Calculated properties

Crystal; Case; Functional; Remark; Core-level Zn 2p3/2 binding-energy shift (relative to the substrate's own line) [eV]
(0001)-oriented wurtzite-phase ZnO, surface-hydroxylated to 5.6 bridging OH groups/nm²; "surface Zn atom (bonded to 4 O, and to O of the adsorbate; 1.1 Å below the adsorbate-free surface's top heavy atom) beside adsorbed atomic O, θ = 0.92 nm⁻²"; PBEsol ΔSCF on r²SCAN+rVV10 geometries; "the slab has an unscreened polarization field; the slab's own field lowers the top's lines by roughly 0.2 eV against the substrate's; a bond of the surface opens"; 0.18